According to r²SCAN, a Ga atom (bonded to 4 O; 3.34 Å from the defect) at an O vacancy holding one H (charge +1; as H on metal; the missing O was bonded to 2 Ga and 1 Zn; nearest metals Ga at 1.7 Å, Zn at 1.8 Å, Ga at 2.8 Å, Zn at 3.4 Å and Ga at 3.7 Å) in amorphous InGaZnO$_4$ with a low mass density of 5.24 g cm⁻³ (remark: not checked against measurements; a learned potential made the glass; the structure isn't a minimum in HSE06; includes a lasting rearrangement of the glass; without the cell's charged background, about 0.2 eV higher per unit of positive charge; with the core hole its sign may differ) has an initial-state ΔBE(Ga 1s) vs. the Ga mean in the defect-free film of 0.31 eV and an initial-state chemical shift of the Ga 1s XPS binding energy from the same atom's defect-free value of 0.30 eV.